Simulation summary

At the r2SCAN ΔSCF on r2SCAN+rVV10 geometries level, a surface N atom (bonded to 2 H and Si, and to Hf of the adsorbate; 0.1 Å above the adsorbate-free surface's top heavy atom) beside the adsorbed product of the step N-Hf(NMe2)3* + NH3 → N-Hf(NH2)(NMe2)2* + HNMe2 (earlier: Hf(NMe2)4 binds at N-H and loses NMe2 as HNMe2) on β-Si3N4(0001) surface with 6.0 NH2 and 6.0 NH groups per nm² (coverage 0.67 × 10¹⁴ cm⁻²) (remark: its lab check passed, but had no case like this; the product may have lower forms) shows a N 1s core-electron binding energy (CEBE) from the adsorbate-free substrate's vacuum level on a scale anchored to one measured line of 402.63 eV, a N 1s BE shift from the substrate signal of 2.21 eV, an initial-state contribution to the N 1s core-level shift relative to the substrate peak of 1.45 eV and a final-state contribution to the N 1s core-level shift relative to the substrate peak of 0.76 eV.